DFT results

* tetragonal SnF2 (P4/nmm), fixed PbF2 cell: HSE06 computed smallest direct gap 4.320 eV